Crystal, Case, Theory, Remark, Result
fluorine substituting for oxygen in amorphous indium zinc oxide with In:Zn = 1:1, "parent site O, CN = 4: Zn 1.97 Å, In 2.17 Å, In 2.17 Å, In 2.22 Å, Fermi level: CBM, references: ½F2, ½O2", r2SCAN, a learned potential made the glass; not checked against measurements; one site in one model, energy of formation for charge state +1 -1.65 eV
fluorine substituting for oxygen in amorphous indium zinc oxide with In:Zn = 1:5, "on a fourfold O site with Zn (1.98, 2.01 Å) and In (2.16, 2.23 Å) neighbors in the pristine host, Fermi energy at the conduction band edge, with respect to ½F2 and ½O2", HSE06 (relaxed in HSE06), a learned potential made the glass; not checked against measurements; one site in one model; in a larger cell the conduction band may take its electrons, energy of formation for charge state -1 0.75 eV
CF3C(O)CHC(CF)O adsorbed on Ru(0001), -, rev-vdW-DF2, this method missed its lab check, "reaction energy of formation from gaseous H2O, CH4, HF and H2 7.43 eV"
substitutional F at the O site in amorphous In2O3, "replacing O that was bonded to In at 2.17, 2.18, 2.29 and 2.37 Å, Fermi energy at the conduction band edge, with respect to ½F2 and ½O2", HSE06, a learned potential made the glass; not checked against measurements; one site in one model, energy of formation for charge state +1 -2.29 eV; energy of formation for charge state -1 0.74 eV
substitutional Cl at the O site in amorphous InGaZnO4, "Fermi level at the conduction band edge, reference states ½Cl2 and ½O2, oxygen site with original nearest neighbors Ga (1.83 Å) and Zn (1.93, 1.96 Å)", r2SCAN, a learned potential made the glass; not checked against measurements; one site in one model; in a larger cell the conduction band may take its electrons; includes a lasting rearrangement of the glass, energy of formation for charge state -1 3.21 eV
N2 molecule at an interstitial site in amorphous InGaZnO with an In:Ga:Zn ratio of 1:4:1, "site: beside a void, form at q = 0: N2 molecule, metal bonds: none on either N, EC − EF = 0 eV, reference: N2(g)", HISS, a learned potential made the glass; not checked against measurements; without dispersion; one site in one model, energy of formation for charge state 0 1.60 eV
fluorine substituting for oxygen in amorphous indium zinc oxide with In:Zn = 1:3, "on a fourfold O site with Zn (1.92, 2.15 Å) and In (2.17, 2.43 Å) neighbors in the pristine host, Fermi energy at the conduction band edge, with respect to ½F2 and ½O2", r2SCAN, a learned potential made the glass; not checked against measurements; one site in one model, energy of formation for charge state +1 -1.44 eV
Ti(CH3CH(CH3)OH)(CH3CH(CH3)O)3(NH) adsorbed on N/Ti-terminated TiN(100), -, RPBE//rev-vdW-DF2, the same calculation in rev-vdW-DF2 missed its lab check, E_f [Ti(s)/CH4(g)/H2O(g)/NH3(g)/H2(g) references] 7.19 eV
CH2C(O)CC(CH)O on the (211) surface of iridium, -, RPBE//rev-vdW-DF2, the same calculation in rev-vdW-DF2 missed its lab check, "formation energy relative to CH4(g), H2O(g) and H2(g) 7.49 eV"
CH3CH(CH2)CH3* on Al/Ir-terminated IrAl(110), -, optB88-vdW//rev-vdW-DF2, the same calculation in rev-vdW-DF2 missed its lab check, formation energy relative to CH4(g) and H2(g) 2.08 eV
F interstitial in 5:1:6 (In:Ga:Zn) amorphous In-Ga-Zn oxide, "at a site where it rests at charge -1 as a fluoride ion, with F bonded to Ga at 1.89 Å, Zn at 2.04 Å, In at 2.51 Å, Fermi level at the conduction band minimum, against ½F2", HISS, a learned potential made the glass; not checked against measurements; one site in one model, energy of formation for charge state -1 -2.84 eV
CH3N(C)CH2CH2N(CH)CH3* on Al/Co-terminated CoAl(110), -, r²SCAN+rVV10//rev-vdW-DF2, the same calculation in rev-vdW-DF2 missed its lab check; the slab's lower magnetic state isn't used, "formation energy relative to CH4(g), NH3(g) and H2(g) 5.90 eV"
RhCl(CO) on the (211) surface of rhodium, -, optB88-vdW//rev-vdW-DF2, the same calculation in rev-vdW-DF2 missed its lab check, E_f [Rh(s)/CH4(g)/H2O(g)/HCl(g)/H2(g) references] -0.52 eV
CCHCHCHC on the (0001) surface of cobalt, -, rev-vdW-DF2, this method missed its lab check, formation energy relative to CH4(g) and H2(g) 5.10 eV
Mo(CO)2 adsorbed on CO-precovered Mo(110) with 8.9 CO per nm², A = 1.12 nm², optB88-vdW//rev-vdW-DF2, the same calculation in rev-vdW-DF2 missed its lab check on clean surfaces; an adsorbed state may be short-lived, "formation energy relative to Mo(s), CH4(g), H2O(g) and H2(g) 2.94 eV; shift in adsorption energy vs. the clean surface (positive if weaker) 1.07 eV"
Al(Me-amd)(CH3) adsorbed on Al-terminated θ-CuAl2(001), "Me-amd: N,N'-dimethylacetamidinate", r²SCAN+rVV10//rev-vdW-DF2, the same calculation in rev-vdW-DF2 missed its lab check, "formation energy relative to Al(s), CH4(g), NH3(g) and H2(g) 3.10 eV"